Simulation summary

RuSc$_{2}$ (#227)
functional: PBEsol
elastic shear modulus: 45 GPa
modulus of elasticity: 119 GPa